DFT results

formula  system  theory  remark  result
perovskite SrTiO3:Ca,Zr (2 Ca_Sr + 2 Zr_Ti per 8 f.u.)  SQS, no configurational averaging, zero stress, space group: P1, pseudocubic axes: a ≤ b ≤ c  r²SCAN+rVV10  not checked against measurements  unit cell parameter a 3.923 Å; lattice parameter b 3.924 Å; lattice constant c 3.964 Å; V/Z 61.01 Å^3
zb-AlN:Ga,La with Ga on 4.17% and La on 4.17% of cation sites  relaxed lattice parameters and positions (zero stress), one Al44Ga2La2N48 SQS, no configurational averaging  r²SCAN  not checked against measurements  a lattice parameter 4.425 Å